Calculated properties

thermal ALD of Ru on Ru(10-15) from Ru(2,3-dimethylbutadiene)(CO)<sub>3</sub>, followed by H<sub>2</sub> (doses: 10 Pa for 2 s then 100 Pa for 10 s, with 5 s purges, dmbd: 2,3-dimethylbutadiene) was studied in a mean-field microkinetic model on RPBE//rev-vdW-DF2 (worse than guessing on published processes) (remark: this model missed its lab check; every site acts as a step edge in the model; the model has no sink for the precursor's carbon, so any that stays limits growth; self-limited growth; growth that counts as self-limited may still rise with the dose), where its net number of Ru atoms deposited per unit area per cycle at 300 °C equals 0.33 atoms/nm² and its net number of Ru atoms deposited per unit area per cycle at 400 °C equals 0.17 atoms/nm².